Relaxed structures from a DFT study of Fe on Mo's site beside a vacancy of Te in free-standing monolayer 2H-MoTe2

They can include metastable forms and reference structures, such as a clean host or a free molecule. Learned potentials proposed many of the starting structures, and made any amorphous part.

A slab (FeMo35Te71, charge +2, net moment 4 μB), relaxed in rev-vdW-DF2:
107
Lattice="21.2289 0 0 -10.6145 18.3848 0 0 0 20" pbc="T T F"
Te 3.623 2.034 8.075
Te 17.632 2.027 8.069
Te -1.767 5.053 8.085
Te 1.782 5.064 8.112
Te -7.028 14.288 8.138
Te 7.017 14.283 8.135
Te 7.115 2.047 8.185
Te 10.62 2.05 8.178
Te 14.142 2.054 8.21
Te 5.305 5.116 8.234
Te 8.854 5.126 8.185
Te 12.374 5.128 8.186
Te 15.916 5.121 8.191
Te -3.545 8.138 8.194
Te 0.012 8.084 8.246
Te 3.548 8.169 8.169
Te 7.087 8.192 8.176
Te 10.609 8.205 8.192
Te 14.135 8.188 8.175
Te -5.305 11.224 8.2
Te -1.762 11.195 8.179
Te 1.76 11.207 8.177
Te 5.3 11.229 8.201
Te 8.844 11.274 8.182
Te 12.377 11.272 8.188
Te -3.515 14.275 8.191
Te -0.002 14.272 8.189
Te 3.509 14.278 8.187
Te -5.258 17.343 8.183
Te 5.254 17.335 8.175
Te -8.771 17.433 8.219
Te -1.752 17.357 8.187
Te 1.756 17.358 8.186
Te 8.75 17.423 8.212
Te 10.608 14.406 8.277
Mo 7.098 0.001 10
Mo 10.619 0.012 10
Mo 3.678 0.118 10
Mo 17.531 0.122 10
Te -0.004 1.739 9.999
Mo 5.32 3.014 10
Mo 8.868 3.076 10
Mo 12.367 3.081 10
Mo 15.965 3.077 10
Mo 2.153 3.194 10
Mo 19.067 3.23 10
Mo -0.017 5.931 10
Mo -3.494 6.059 10
Mo 3.467 6.148 10
Mo 14.155 6.147 10
Mo 7.098 6.163 10
Mo 10.615 6.157 10.001
Mo -1.784 9.156 10
Mo 1.807 9.174 10
Mo 5.311 9.174 10
Mo 8.836 9.231 10.001
Mo 12.387 9.219 10.001
Mo 15.904 9.168 10
Mo -3.515 12.228 10
Mo -0.002 12.218 10
Mo 3.511 12.239 10
Mo -7.076 12.287 10
Mo 7.072 12.288 10
Mo 10.607 12.283 10
Mo -5.299 15.29 10
Mo -1.756 15.311 10
Mo 1.755 15.312 10
Mo 5.292 15.29 10
Mo -8.666 15.368 10
Mo 8.646 15.366 10
Fe 10.597 17.412 10
Mo 3.532 18.369 10
Te 10.608 14.406 11.723
Te 7.115 2.047 11.815
Te 10.62 2.05 11.823
Te 14.142 2.054 11.791
Te 5.305 5.116 11.766
Te 8.854 5.126 11.816
Te 12.374 5.128 11.815
Te 15.916 5.121 11.809
Te -3.545 8.138 11.806
Te 0.012 8.084 11.754
Te 3.548 8.169 11.831
Te 7.087 8.192 11.825
Te 10.609 8.205 11.809
Te 14.135 8.188 11.826
Te -5.305 11.224 11.801
Te -1.762 11.195 11.821
Te 1.76 11.207 11.824
Te 5.3 11.229 11.8
Te 8.844 11.274 11.819
Te 12.377 11.272 11.813
Te -3.515 14.275 11.81
Te -0.002 14.272 11.812
Te 3.509 14.278 11.813
Te -5.258 17.343 11.817
Te 5.254 17.335 11.826
Te -8.771 17.433 11.781
Te -1.752 17.357 11.813
Te 1.756 17.358 11.814
Te 8.751 17.423 11.788
Te 3.623 2.034 11.925
Te 17.633 2.027 11.931
Te -1.767 5.053 11.915
Te 1.782 5.064 11.888
Te -7.028 14.288 11.863
Te 7.017 14.283 11.866

A slab (FeMo35Te71, charge +1, net moment 5 μB), relaxed in rev-vdW-DF2:
107
Lattice="21.2289 0 0 -10.6145 18.3848 0 0 0 20" pbc="T T F"
Te 3.616 2.032 8.081
Te 17.613 2.032 8.081
Te -1.776 5.062 8.112
Te 1.777 5.062 8.112
Te -7.018 14.284 8.132
Te 7.018 14.284 8.132
Te 7.109 2.046 8.186
Te 10.615 2.048 8.187
Te 14.12 2.045 8.186
Te 5.303 5.116 8.234
Te 8.853 5.123 8.182
Te 12.377 5.122 8.182
Te 15.927 5.116 8.234
Te -3.542 8.164 8.17
Te 3.543 8.164 8.17
Te 7.086 8.187 8.177
Te 10.615 8.2 8.203
Te 14.144 8.187 8.177
Te -5.3 11.227 8.206
Te -1.759 11.207 8.176
Te 1.76 11.207 8.176
Te 5.3 11.227 8.206
Te 8.848 11.274 8.185
Te 12.382 11.274 8.185
Te -3.511 14.28 8.188
Te 0 14.275 8.193
Te 3.512 14.28 8.188
Te -5.255 17.341 8.183
Te 5.256 17.34 8.183
Te -8.761 17.423 8.219
Te -1.754 17.357 8.184
Te 1.754 17.357 8.184
Te 8.761 17.422 8.219
Te 0 8.089 8.256
Te 10.615 14.408 8.28
Mo 10.615 0.001 10
Mo 3.681 0.11 10
Mo 17.548 0.11 10
Te 0 1.694 10
Mo 5.317 3.015 10
Mo 15.912 3.016 10
Mo 8.857 3.079 10
Mo 12.373 3.079 10
Mo 2.138 3.187 10
Mo 19.09 3.188 10
Mo 0 5.936 10
Mo -3.467 6.143 10
Mo 3.468 6.143 10
Mo 10.615 6.139 10
Mo 7.101 6.158 10
Mo 14.129 6.158 10
Mo -1.805 9.178 10
Mo 1.806 9.178 10
Mo 5.308 9.166 10
Mo 8.831 9.23 9.999
Mo 12.399 9.23 9.999
Mo 15.922 9.166 10
Mo -3.507 12.241 10
Mo 0 12.219 10
Mo 3.508 12.241 10
Mo -7.074 12.291 9.999
Mo 7.075 12.291 9.999
Mo 10.615 12.284 9.999
Mo -5.294 15.286 10
Mo -1.759 15.316 10
Mo 1.759 15.316 10
Mo 5.294 15.286 9.999
Mo -8.646 15.359 9.999
Mo 8.647 15.358 9.999
Fe 10.615 17.36 10
Mo -3.513 18.383 10
Mo 3.513 18.382 10
Te 0 8.089 11.744
Te 10.615 14.408 11.719
Te 7.109 2.046 11.814
Te 10.615 2.048 11.812
Te 14.12 2.045 11.813
Te 5.303 5.116 11.766
Te 8.853 5.123 11.817
Te 12.377 5.122 11.817
Te 15.927 5.116 11.766
Te -3.542 8.164 11.829
Te 3.543 8.165 11.829
Te 7.086 8.188 11.823
Te 10.615 8.2 11.796
Te 14.144 8.187 11.822
Te -5.3 11.227 11.793
Te -1.76 11.207 11.823
Te 1.76 11.207 11.823
Te 5.301 11.227 11.793
Te 8.848 11.274 11.813
Te 12.382 11.274 11.814
Te -3.511 14.28 11.812
Te 0 14.275 11.806
Te 3.512 14.28 11.812
Te -5.255 17.34 11.816
Te 5.255 17.34 11.816
Te -8.761 17.423 11.78
Te -1.754 17.357 11.815
Te 1.754 17.357 11.815
Te 8.761 17.422 11.78
Te 3.616 2.032 11.919
Te 17.613 2.031 11.919
Te -1.777 5.062 11.889
Te 1.777 5.062 11.889
Te -7.018 14.284 11.866
Te 7.018 14.283 11.867

A slab (FeMo35Te71, net moment 4 μB), relaxed in rev-vdW-DF2:
107
Lattice="21.2289 0 0 -10.6145 18.3848 0 0 0 20" pbc="T T F"
Te 3.607 2.018 8.079
Te 17.623 2.018 8.08
Te -1.778 5.083 8.094
Te 1.779 5.082 8.096
Te -7.046 14.288 8.147
Te 7.047 14.288 8.148
Te 7.115 2.035 8.167
Te 10.615 2.039 8.209
Te 14.115 2.035 8.167
Te 8.848 5.11 8.177
Te 12.381 5.11 8.177
Te -3.54 8.181 8.155
Te 3.54 8.181 8.154
Te 7.079 8.173 8.175
Te 10.614 8.18 8.22
Te 14.15 8.174 8.174
Te -5.304 11.228 8.223
Te -1.761 11.219 8.172
Te 1.762 11.219 8.172
Te 5.304 11.228 8.223
Te 8.845 11.249 8.179
Te 12.384 11.249 8.179
Te -3.524 14.286 8.182
Te 0 14.281 8.208
Te 3.524 14.286 8.182
Te -8.817 17.409 8.201
Te -5.279 17.352 8.221
Te -1.757 17.351 8.177
Te 1.757 17.351 8.177
Te 5.279 17.351 8.219
Te 8.815 17.407 8.202
Te 5.282 5.099 8.277
Te 15.946 5.1 8.276
Te 0 8.093 8.286
Te 10.615 14.353 8.275
Mo 7.128 0.012 10.001
Mo 14.103 0.012 10
Mo 3.591 0.097 10
Mo 17.636 0.094 10
Te 0.001 1.821 9.998
Mo 5.334 2.952 10
Mo 15.896 2.954 10
Mo 8.836 3.077 10.001
Mo 12.394 3.076 10.001
Mo 2.177 3.232 10
Mo 19.054 3.235 10
Mo 0 5.906 10
Mo 10.614 6.104 10.001
Mo -3.424 6.191 10
Mo 3.423 6.193 10.001
Mo 7.118 6.156 10.001
Mo 14.111 6.156 10.001
Mo 5.302 9.149 10.001
Mo 15.927 9.15 10.001
Mo -1.83 9.203 10.001
Mo 1.831 9.203 10.001
Mo 8.816 9.219 10.001
Mo 12.413 9.219 10.001
Mo 0 12.214 10.001
Mo 10.615 12.232 10.001
Mo -3.499 12.257 10.001
Mo 3.5 12.257 10.001
Mo 7.096 12.285 10.001
Mo 14.133 12.285 10.001
Mo -5.305 15.27 10.001
Mo -1.777 15.322 10.001
Mo 1.778 15.322 10.001
Mo 5.305 15.271 10.001
Mo -8.704 15.363 10
Mo 8.706 15.362 10
Fe 10.614 17.646 9.999
Mo 0 18.355 10.001
Te 5.282 5.099 11.724
Te 15.947 5.099 11.725
Te 0 8.092 11.715
Te 10.615 14.354 11.726
Te 7.115 2.035 11.834
Te 10.615 2.039 11.792
Te 14.116 2.035 11.834
Te 8.848 5.11 11.825
Te 12.382 5.11 11.825
Te -3.54 8.18 11.847
Te 3.54 8.181 11.847
Te 7.079 8.173 11.828
Te 10.615 8.18 11.782
Te 14.15 8.173 11.827
Te -5.304 11.228 11.779
Te -1.761 11.219 11.83
Te 1.761 11.219 11.83
Te 5.304 11.228 11.779
Te 8.845 11.249 11.823
Te 12.384 11.249 11.823
Te -3.524 14.286 11.819
Te 0 14.281 11.793
Te 3.525 14.286 11.819
Te -8.817 17.409 11.798
Te -5.28 17.352 11.78
Te -1.757 17.351 11.825
Te 1.758 17.351 11.824
Te 5.279 17.351 11.781
Te 8.815 17.409 11.797
Te 3.607 2.018 11.921
Te 17.624 2.018 11.919
Te -1.777 5.082 11.906
Te 1.778 5.081 11.904
Te -7.046 14.289 11.854
Te 7.047 14.288 11.854

A slab (FeMo35Te71, charge -1, net moment 1 μB), relaxed in rev-vdW-DF2:
107
Lattice="21.2289 0 0 -10.6145 18.3848 0 0 0 20" pbc="T T F"
Te 3.602 2.021 8.08
Te 17.627 2.02 8.08
Te -1.772 5.088 8.096
Te 1.772 5.087 8.096
Te -7.048 14.292 8.149
Te 7.048 14.291 8.149
Te 7.113 2.033 8.17
Te 10.615 2.037 8.224
Te 14.116 2.032 8.17
Te 8.845 5.11 8.186
Te 12.384 5.11 8.186
Te -3.536 8.187 8.157
Te 3.536 8.187 8.157
Te 7.075 8.173 8.183
Te 10.615 8.18 8.231
Te 14.154 8.173 8.183
Te -5.301 11.231 8.229
Te -1.761 11.227 8.176
Te 1.76 11.227 8.176
Te 5.3 11.231 8.229
Te 8.844 11.25 8.187
Te 12.385 11.25 8.187
Te -3.526 14.29 8.186
Te 0 14.286 8.217
Te 3.526 14.29 8.186
Te -8.848 17.402 8.209
Te -5.293 17.359 8.233
Te -1.759 17.351 8.181
Te 1.759 17.351 8.181
Te 5.293 17.358 8.233
Te 8.849 17.401 8.209
Te 5.274 5.098 8.288
Te 15.955 5.097 8.288
Te 0 8.104 8.292
Te 10.615 14.348 8.263
Mo 7.131 0.014 10.005
Mo 14.098 0.014 10.005
Mo 3.568 0.107 9.998
Mo 17.662 0.105 9.998
Te 0 1.831 9.987
Mo 5.335 2.943 10.004
Mo 15.895 2.943 10.004
Mo 8.829 3.077 10.008
Mo 12.4 3.077 10.008
Mo 2.175 3.242 9.999
Mo 19.053 3.243 9.999
Mo 0 5.918 10.001
Mo 10.615 6.101 10.01
Mo -3.412 6.205 10.004
Mo 3.412 6.205 10.004
Mo 7.116 6.157 10.008
Mo 14.113 6.157 10.008
Mo -1.832 9.214 10.005
Mo 1.832 9.214 10.005
Mo 5.297 9.151 10.007
Mo 8.813 9.218 10.008
Mo 12.416 9.219 10.008
Mo 15.932 9.151 10.007
Mo 0 12.218 10.006
Mo 10.614 12.238 10.004
Mo -7.092 12.287 10.005
Mo -3.496 12.263 10.006
Mo 3.496 12.262 10.006
Mo 7.092 12.286 10.005
Mo -8.716 15.348 9.999
Mo -5.306 15.268 10.003
Mo -1.781 15.326 10.006
Mo 1.781 15.325 10.006
Mo 5.306 15.268 10.003
Mo 8.716 15.348 9.999
Fe 10.615 17.746 9.991
Mo 0 18.346 10.008
Te 5.272 5.096 11.723
Te 15.957 5.095 11.723
Te 0 8.101 11.716
Te 10.615 14.351 11.738
Te 7.11 2.032 11.842
Te 10.615 2.037 11.793
Te 14.12 2.031 11.842
Te 8.844 5.109 11.831
Te 12.385 5.109 11.831
Te 7.074 8.174 11.832
Te 10.614 8.181 11.786
Te 14.155 8.174 11.832
Te -5.302 11.233 11.783
Te -1.761 11.226 11.836
Te 1.761 11.226 11.836
Te 5.302 11.232 11.783
Te 8.844 11.253 11.824
Te 12.384 11.253 11.824
Te -3.529 14.292 11.824
Te 0 14.286 11.795
Te 3.529 14.291 11.824
Te -8.854 17.406 11.782
Te -5.298 17.36 11.771
Te -1.761 17.351 11.831
Te 1.762 17.351 11.831
Te 5.298 17.359 11.771
Te 8.855 17.406 11.781
Te 3.597 2.019 11.92
Te 17.633 2.018 11.92
Te -1.77 5.083 11.906
Te 1.77 5.082 11.906
Te -3.535 8.185 11.854
Te 3.535 8.185 11.854
Te -7.052 14.295 11.855
Te 7.052 14.295 11.855

A slab (FeMo35Te71, charge -2, net moment 4 μB), relaxed in rev-vdW-DF2:
107
Lattice="21.2289 0 0 -10.6145 18.3848 0 0 0 20" pbc="T T F"
Te 3.62 2.029 8.105
Te 17.609 2.028 8.105
Te -1.776 5.067 8.11
Te 1.776 5.066 8.111
Te -6.996 14.274 8.114
Te 6.996 14.273 8.114
Te 7.118 2.03 8.179
Te 10.614 2.039 8.208
Te 14.111 2.03 8.178
Te 8.847 5.12 8.182
Te 12.382 5.12 8.182
Te -3.533 8.179 8.152
Te 3.533 8.179 8.152
Te 7.079 8.188 8.179
Te 10.615 8.204 8.225
Te 14.149 8.188 8.179
Te -5.291 11.225 8.222
Te -1.755 11.212 8.168
Te 1.755 11.212 8.168
Te 5.291 11.225 8.223
Te 8.847 11.284 8.19
Te 12.382 11.285 8.19
Te -3.504 14.278 8.183
Te 0 14.271 8.198
Te 3.503 14.278 8.183
Te -5.248 17.337 8.205
Te -1.745 17.343 8.17
Te 1.745 17.343 8.169
Te 5.247 17.336 8.205
Te -8.772 17.423 8.249
Te 8.772 17.422 8.248
Te 5.282 5.111 8.27
Te 15.947 5.111 8.269
Te 0 8.089 8.28
Te 10.614 14.426 8.303
Mo 3.679 0.096 10.001
Mo 17.551 0.094 10
Te 0 1.678 10.013
Mo 5.345 2.982 9.999
Mo 15.884 2.982 9.998
Mo 8.844 3.081 9.998
Mo 12.385 3.081 9.998
Mo 2.108 3.198 10.001
Mo 19.12 3.2 10
Mo 0 5.921 9.999
Mo 10.615 6.123 10
Mo -3.428 6.202 9.999
Mo 3.428 6.201 9.999
Mo 7.114 6.169 10
Mo 14.115 6.169 10
Mo -1.824 9.203 9.999
Mo 1.824 9.203 9.999
Mo 5.291 9.151 10
Mo 8.815 9.242 10.002
Mo 12.414 9.242 10.002
Mo 15.938 9.151 10
Mo -3.484 12.249 9.999
Mo 0 12.212 9.998
Mo 3.484 12.249 9.999
Mo -7.066 12.297 10.002
Mo 7.066 12.296 10.002
Mo 10.614 12.285 10.005
Mo -8.592 15.304 10.003
Mo -5.281 15.258 10
Mo -1.757 15.317 9.997
Mo 1.757 15.316 9.997
Mo 5.28 15.257 10
Mo 8.591 15.304 10.003
Fe 10.613 17.06 10.003
Mo 0 18.35 9.997
Mo -3.464 18.369 9.998
Mo 3.464 18.369 9.998
Te 5.281 5.111 11.729
Te 15.948 5.111 11.728
Te 0 8.089 11.717
Te 10.614 14.428 11.705
Te 7.119 2.03 11.818
Te 10.615 2.038 11.788
Te 14.11 2.03 11.818
Te 8.847 5.118 11.817
Te 12.382 5.118 11.816
Te -3.532 8.179 11.847
Te 3.532 8.178 11.847
Te 7.078 8.186 11.822
Te 10.615 8.202 11.778
Te 14.151 8.186 11.822
Te -5.288 11.224 11.778
Te -1.754 11.212 11.828
Te 1.754 11.212 11.828
Te 5.288 11.224 11.778
Te 8.845 11.283 11.816
Te 12.384 11.284 11.816
Te -3.502 14.279 11.814
Te 0 14.271 11.796
Te 3.501 14.278 11.814
Te -5.245 17.337 11.794
Te -1.744 17.343 11.825
Te 1.744 17.343 11.825
Te 5.245 17.336 11.793
Te -8.769 17.424 11.757
Te 8.769 17.423 11.758
Te 3.622 2.031 11.895
Te 17.607 2.03 11.894
Te -1.776 5.067 11.889
Te 1.775 5.067 11.889
Te -6.993 14.273 11.889
Te 6.992 14.273 11.889
